Simulation summary

compound; system; theory; remark; result
Al₂O₃ (amorphous, initially bare) after HBr adsorption to a surface coverage of 9.9 per square nanometer; 1.11 nm² surface cell; r2SCAN+rVV10; "a rebuilt layer, which a real surface needn't reach; one patch of a glass that a learned potential made"; "initial mean Bader charge on lifted surface Al with 3 bonds to added Br 2.57 e; mean Bader charge of lifted surface Al bonded to 3 Br from the added atoms, after modification 2.44 e; mean bond length before surface treatment for the retained back bonds to oxygen of a lifted surface aluminum atom binding 3 added Br 1.697 angstrom; average length of the intact Al–O back bonds after surface modification (lifted surface Al bonded to 3 added Br) 1.827 angstrom"
initially bare α-quartz SiO2(0001), closed by siloxane bridges, after replacing 2.8 O per nm² by S; 1.44 nm² surface cell; r2SCAN+rVV10; -; "initial mean Bader charge on lifted surface Si with 2 bonds to added S 3.35 e; mean Bader charge of lifted surface Si bonded to 2 S from the added atoms, after modification 3.07 e; mean bond length before surface treatment for the retained back bonds to oxygen of a lifted surface silicon atom binding 2 added S 1.606 angstrom; average length of the intact Si–O back bonds after surface modification (lifted surface Si bonded to 2 added S) 1.628 angstrom"